Relaxed structures from a DFT study of SiBr adsorbed on Si-terminated NbSi2(10-12) precovered with 15.6 Si per nm²

They can include metastable forms and reference structures, such as a clean host or a free molecule. Learned potentials proposed many of the starting structures, and made any amorphous part.

A slab (BrNb27Si85), relaxed in rev-vdW-DF2 with the first 45 atoms held:
113
Lattice="14.3393 0 0 -4.658 10.7008 0 0 0 25" pbc="T T F"
Si 10.837 1.617 6
Si 6.56 2.243 6.037
Si -0.275 5.184 6
Si 9.787 5.81 6.037
Si 2.952 8.751 6
Si -1.325 9.377 6.037
Si 13.782 0.504 6.487
Si 2.67 4.071 6.487
Si 5.897 7.638 6.487
Nb 8.364 0.541 6.881
Si 4.105 1.081 6.863
Nb 11.592 4.108 6.881
Si 7.332 4.648 6.863
Nb 0.479 7.674 6.881
Si 10.559 8.215 6.863
Nb 0.284 2.986 7.313
Nb 3.511 6.553 7.313
Nb 6.738 10.12 7.313
Nb 1.702 0.082 7.744
Nb 4.929 3.648 7.744
Nb 8.156 7.215 7.744
Si 9.119 3.031 7.763
Si -1.993 6.598 7.763
Si 1.234 10.165 7.763
Si 12.238 1.901 8.138
Si 1.126 5.468 8.138
Si 4.353 9.035 8.138
Si 6.803 2.023 8.588
Si 2.526 2.649 8.626
Si 10.03 5.59 8.588
Si 5.753 6.216 8.626
Si -1.082 9.157 8.588
Si 8.981 9.783 8.626
Si 9.748 0.911 9.076
Si -1.364 4.478 9.076
Si 1.863 8.045 9.076
Nb 4.331 0.947 9.47
Si 0.071 1.487 9.451
Nb 7.558 4.514 9.47
Si 3.298 5.054 9.451
Nb 10.785 8.081 9.47
Si 6.525 8.621 9.451
Nb 10.589 3.393 9.901
Nb -0.523 6.96 9.901
Nb 2.704 10.526 9.901
Nb 11.999 0.5 10.344
Si 5.099 3.446 10.29
Nb 0.882 4.067 10.305
Nb 4.106 7.638 10.349
Si -2.814 10.542 10.334
Si 8.341 7.029 10.361
Si 8.2 2.273 10.699
Si 11.464 5.844 10.723
Si 0.311 9.404 10.71
Si 2.674 2.371 11.109
Si 6.009 6.016 11.137
Si 12.858 3.017 11.178
Si 1.715 6.619 11.158
Si 9.252 9.526 11.184
Si 4.927 10.161 11.187
Si 5.784 1.288 11.584
Si 8.99 4.905 11.67
Si -2.15 8.379 11.672
Si 10.339 1.903 12.045
Nb 0.338 1.363 12.137
Nb 3.581 4.99 12.111
Si -0.699 5.469 12.087
Nb 6.764 8.528 12.096
Si 2.512 9.012 12.099
Nb 3.363 0.217 12.416
Nb 6.541 3.771 12.428
Nb 9.792 7.345 12.651
Si 12.293 0.273 12.908
Si 4.2 2.631 12.927
Si 1.2 3.957 12.863
Nb 11.227 4.372 12.915
Nb 7.923 0.883 13.043
Si 4.4 7.393 12.993
Nb 0.067 7.995 12.964
Si 7.376 6.197 13.309
Si -3.544 9.775 13.28
Si 0.993 10.372 13.548
Si 8.807 3.299 13.568
Si -0.925 3.266 13.716
Si 2.093 6.547 13.738
Si 5.304 10.206 13.709
Si -2.153 6.752 13.79
Si 8.35 8.925 14.212
Si 11.535 1.927 14.451
Si 5.376 4.908 14.468
Si 1.312 2.317 14.732
Si 6.133 2.42 14.682
Si 2.999 4.264 14.729
Si 14.053 0.336 14.784
Si 6.103 8.312 14.838
Si -1.442 9.991 14.913
Si 3.798 1.619 15.033
Si 8.877 6.536 15.317
Si 3.672 7.791 15.318
Si 2.78 9.971 15.255
Si 9.883 4.418 15.354
Si 12.274 4.637 15.426
Si 0.246 6.88 15.44
Si 10.856 7.786 15.566
Si 0.57 9.157 15.715
Si 7.788 1.41 15.961
Si -0.789 2.53 16.063
Si 6.588 6.35 16.055
Si 9.919 2.234 16.199
Si 2.339 6.003 16.276
Si -3.355 10.009 16.308
Si -1.779 6.539 16.717
Br 10.772 1.76 18.241

A slab (BrNb27Si85), relaxed in rev-vdW-DF2 with the first 45 atoms held:
113
Lattice="14.3393 0 0 -4.658 10.7008 0 0 0 25" pbc="T T F"
Si 10.837 1.617 6
Si 6.56 2.243 6.037
Si -0.275 5.184 6
Si 9.787 5.81 6.037
Si 2.952 8.751 6
Si -1.325 9.377 6.037
Si 13.782 0.504 6.487
Si 2.67 4.071 6.487
Si 5.897 7.638 6.487
Nb 8.364 0.541 6.881
Si 4.105 1.081 6.863
Nb 11.592 4.108 6.881
Si 7.332 4.648 6.863
Nb 0.479 7.674 6.881
Si 10.559 8.215 6.863
Nb 0.284 2.986 7.313
Nb 3.511 6.553 7.313
Nb 6.738 10.12 7.313
Nb 1.702 0.082 7.744
Nb 4.929 3.648 7.744
Nb 8.156 7.215 7.744
Si 9.119 3.031 7.763
Si -1.993 6.598 7.763
Si 1.234 10.165 7.763
Si 12.238 1.901 8.138
Si 1.126 5.468 8.138
Si 4.353 9.035 8.138
Si 6.803 2.023 8.588
Si 2.526 2.649 8.626
Si 10.03 5.59 8.588
Si 5.753 6.216 8.626
Si -1.082 9.157 8.588
Si 8.981 9.783 8.626
Si 9.748 0.911 9.076
Si -1.364 4.478 9.076
Si 1.863 8.045 9.076
Nb 4.331 0.947 9.47
Si 0.071 1.487 9.451
Nb 7.558 4.514 9.47
Si 3.298 5.054 9.451
Nb 10.785 8.081 9.47
Si 6.525 8.621 9.451
Nb 10.589 3.393 9.901
Nb -0.523 6.96 9.901
Nb 2.704 10.526 9.901
Nb 12.005 0.49 10.322
Si 5.093 3.448 10.323
Nb 0.886 4.052 10.311
Nb 4.106 7.632 10.325
Si -2.806 10.551 10.333
Si 8.32 7.021 10.36
Si 8.215 2.274 10.694
Si 11.462 5.86 10.693
Si 0.327 9.406 10.714
Si 2.664 2.396 11.208
Si 12.86 3.079 11.185
Si 5.97 5.965 11.184
Si 1.713 6.639 11.169
Si 9.226 9.513 11.175
Si 4.941 10.153 11.267
Si 5.772 1.321 11.614
Si 8.963 4.933 11.639
Si -2.138 8.391 11.662
Nb 6.785 8.443 12.041
Nb 0.257 1.333 12.136
Si 10.404 1.879 12.057
Nb 3.505 4.988 12.105
Si -0.724 5.463 12.092
Si 2.56 9.028 12.084
Nb 3.384 0.207 12.414
Nb 6.586 3.748 12.482
Nb 9.808 7.342 12.637
Nb 11.2 4.418 12.818
Si 12.137 0.208 12.889
Si 1.132 4.116 12.899
Si 4.389 7.478 12.927
Nb 7.985 0.899 12.993
Nb 0.07 8.036 12.979
Si 4.193 2.707 13.059
Si -3.563 9.791 13.237
Si 7.361 6.157 13.291
Si 8.919 3.274 13.477
Si 1.095 10.338 13.518
Si 12.665 2.477 13.686
Si 2.17 6.524 13.768
Si -2.124 6.719 13.767
Si 8.29 8.859 14.183
Si 5.483 10.674 14.245
Si 0.783 2.529 14.566
Si 6.403 2.292 14.825
Si 5.967 8.303 14.762
Si -1.491 9.778 14.824
Si 13.989 0.228 14.89
Si 4.176 1.243 14.908
Si 3.714 4.763 14.883
Si 6.058 4.757 14.981
Si 3.597 8.141 15.241
Si 12.216 4.345 15.257
Si 8.974 6.333 15.258
Si 9.902 4.142 15.418
Si 2.707 10.327 15.403
Si 0.449 6.82 15.461
Si 9.275 1.792 15.55
Si 10.892 7.612 15.553
Si 0.596 9.123 15.662
Si 2.767 2.826 15.802
Si 13.283 2.274 16.087
Si 6.868 6.582 16.32
Si -3.334 9.851 16.304
Si 2.657 6.311 16.366
Si -1.622 6.245 16.54
Si 7.378 1.489 16.948
Br 2.414 2.841 18.031

A slab (BrNb27Si85), relaxed in rev-vdW-DF2 with the first 45 atoms held:
113
Lattice="14.3393 0 0 -4.658 10.7008 0 0 0 25" pbc="T T F"
Si 10.837 1.617 6
Si 6.56 2.243 6.037
Si -0.275 5.184 6
Si 9.787 5.81 6.037
Si 2.952 8.751 6
Si -1.325 9.377 6.037
Si 13.782 0.504 6.487
Si 2.67 4.071 6.487
Si 5.897 7.638 6.487
Nb 8.364 0.541 6.881
Si 4.105 1.081 6.863
Nb 11.592 4.108 6.881
Si 7.332 4.648 6.863
Nb 0.479 7.674 6.881
Si 10.559 8.215 6.863
Nb 0.284 2.986 7.313
Nb 3.511 6.553 7.313
Nb 6.738 10.12 7.313
Nb 1.702 0.082 7.744
Nb 4.929 3.648 7.744
Nb 8.156 7.215 7.744
Si 9.119 3.031 7.763
Si -1.993 6.598 7.763
Si 1.234 10.165 7.763
Si 12.238 1.901 8.138
Si 1.126 5.468 8.138
Si 4.353 9.035 8.138
Si 6.803 2.023 8.588
Si 2.526 2.649 8.626
Si 10.03 5.59 8.588
Si 5.753 6.216 8.626
Si -1.082 9.157 8.588
Si 8.981 9.783 8.626
Si 9.748 0.911 9.076
Si -1.364 4.478 9.076
Si 1.863 8.045 9.076
Nb 4.331 0.947 9.47
Si 0.071 1.487 9.451
Nb 7.558 4.514 9.47
Si 3.298 5.054 9.451
Nb 10.785 8.081 9.47
Si 6.525 8.621 9.451
Nb 10.589 3.393 9.901
Nb -0.523 6.96 9.901
Nb 2.704 10.526 9.901
Nb 12.002 0.494 10.338
Si 5.099 3.446 10.3
Nb 0.881 4.065 10.313
Si -2.812 10.542 10.333
Si 8.329 7.041 10.355
Nb 4.107 7.638 10.354
Si 8.207 2.272 10.695
Si 11.471 5.843 10.718
Si 0.313 9.403 10.71
Si 2.679 2.371 11.114
Si 6.001 5.999 11.145
Si 12.855 3.016 11.18
Si 1.714 6.619 11.164
Si 9.25 9.524 11.179
Si 4.931 10.162 11.181
Si 5.784 1.291 11.594
Si 9.009 4.946 11.607
Si -2.149 8.372 11.67
Si 10.37 1.901 12.023
Nb 0.331 1.361 12.145
Nb 3.574 4.989 12.121
Si -0.701 5.471 12.096
Nb 6.761 8.514 12.085
Si 2.517 9.024 12.109
Nb 3.368 0.209 12.412
Nb 6.532 3.751 12.468
Nb 9.791 7.342 12.638
Si 12.274 0.262 12.906
Si 1.192 3.94 12.88
Nb 11.21 4.375 12.904
Si 4.183 2.626 12.956
Si 4.386 7.404 13.003
Nb 0.063 7.999 12.964
Nb 7.954 0.904 13.061
Si 7.365 6.184 13.309
Si -3.546 9.767 13.262
Si 8.822 3.376 13.49
Si 1.003 10.382 13.545
Si -0.942 3.276 13.723
Si 2.092 6.551 13.749
Si 5.306 10.185 13.698
Si -2.158 6.731 13.798
Si 8.334 8.905 14.203
Si 11.561 1.874 14.5
Si 5.369 4.86 14.509
Si 14.06 0.315 14.764
Si 1.296 2.323 14.783
Si 6.121 2.317 14.752
Si 2.988 4.283 14.753
Si 6.08 8.286 14.839
Si -1.47 9.944 14.897
Si 3.748 1.567 15.029
Si 8.873 6.401 15.27
Si 3.627 7.871 15.323
Si 2.721 10.082 15.326
Si 9.328 1.944 15.38
Si 9.88 4.286 15.425
Si 0.244 6.863 15.441
Si 12.221 4.574 15.475
Si 10.786 7.749 15.506
Si 0.546 9.133 15.692
Si -0.856 2.477 16.084
Si 6.596 6.33 16.05
Si 2.348 6.038 16.286
Si -3.385 9.955 16.297
Si 7.425 1.377 16.54
Si -1.808 6.54 16.658
Br 6.994 1.688 18.728

A slab (BrNb27Si85), relaxed in rev-vdW-DF2 with the first 45 atoms held:
113
Lattice="14.3393 0 0 -4.658 10.7008 0 0 0 25" pbc="T T F"
Si 10.837 1.617 6
Si 6.56 2.243 6.037
Si -0.275 5.184 6
Si 9.787 5.81 6.037
Si 2.952 8.751 6
Si -1.325 9.377 6.037
Si 13.782 0.504 6.487
Si 2.67 4.071 6.487
Si 5.897 7.638 6.487
Nb 8.364 0.541 6.881
Si 4.105 1.081 6.863
Nb 11.592 4.108 6.881
Si 7.332 4.648 6.863
Nb 0.479 7.674 6.881
Si 10.559 8.215 6.863
Nb 0.284 2.986 7.313
Nb 3.511 6.553 7.313
Nb 6.738 10.12 7.313
Nb 1.702 0.082 7.744
Nb 4.929 3.648 7.744
Nb 8.156 7.215 7.744
Si 9.119 3.031 7.763
Si -1.993 6.598 7.763
Si 1.234 10.165 7.763
Si 12.238 1.901 8.138
Si 1.126 5.468 8.138
Si 4.353 9.035 8.138
Si 6.803 2.023 8.588
Si 2.526 2.649 8.626
Si 10.03 5.59 8.588
Si 5.753 6.216 8.626
Si -1.082 9.157 8.588
Si 8.981 9.783 8.626
Si 9.748 0.911 9.076
Si -1.364 4.478 9.076
Si 1.863 8.045 9.076
Nb 4.331 0.947 9.47
Si 0.071 1.487 9.451
Nb 7.558 4.514 9.47
Si 3.298 5.054 9.451
Nb 10.785 8.081 9.47
Si 6.525 8.621 9.451
Nb 10.589 3.393 9.901
Nb -0.523 6.96 9.901
Nb 2.704 10.526 9.901
Nb 12 0.493 10.327
Si 5.082 3.443 10.284
Nb 0.883 4.062 10.324
Nb 4.102 7.639 10.348
Si -2.798 10.546 10.336
Si 8.339 7.029 10.356
Si 8.192 2.281 10.676
Si 11.466 5.825 10.743
Si 0.321 9.406 10.719
Si 2.697 2.394 11.139
Si 6.012 6.025 11.126
Si 12.853 3.024 11.207
Si 1.707 6.616 11.169
Si 9.245 9.526 11.184
Si 4.933 10.169 11.21
Si 5.77 1.294 11.585
Si 9.003 4.905 11.649
Si -2.129 8.361 11.656
Si 10.335 1.887 11.986
Nb 3.592 4.993 12.095
Si -0.711 5.449 12.135
Nb 6.769 8.517 12.065
Si 2.518 9.033 12.107
Nb 0.344 1.355 12.181
Nb 3.376 0.222 12.424
Nb 6.537 3.779 12.387
Nb 9.805 7.325 12.635
Si 12.307 0.275 12.874
Si 1.141 3.936 12.895
Nb 7.928 0.909 12.963
Si 4.25 2.644 12.981
Nb 11.211 4.308 12.968
Si 4.391 7.403 12.973
Nb 0.059 8.022 12.987
Si 7.391 6.19 13.29
Si -3.495 9.732 13.27
Si 8.757 3.317 13.56
Si 1.052 10.396 13.569
Si 2.072 6.532 13.732
Si -0.992 3.109 13.829
Si -2.145 6.691 13.828
Si 5.345 10.304 13.784
Si 8.325 8.889 14.175
Si 5.379 4.914 14.416
Si 11.11 1.813 14.495
Si 14.106 0.275 14.744
Si 1.462 2.28 14.742
Si 2.987 4.293 14.691
Si 6.274 2.47 14.756
Si 6.033 8.28 14.763
Si -1.37 9.878 14.868
Si 3.9 1.536 15.053
Si 3.591 7.903 15.246
Si 8.906 6.268 15.26
Si 2.945 10.215 15.342
Si 10.697 7.768 15.416
Si 9.835 4.086 15.538
Si 12.194 4.608 15.5
Si 0.313 6.974 15.507
Si 8.479 1.824 15.671
Si 0.713 9.266 15.736
Si 6.601 6.351 16.011
Si 12.772 1.547 16.169
Si -0.159 3.406 16.295
Si 2.394 6.026 16.288
Si -3.305 9.918 16.254
Si -1.846 6.635 16.552
Br 11.897 0.346 17.882
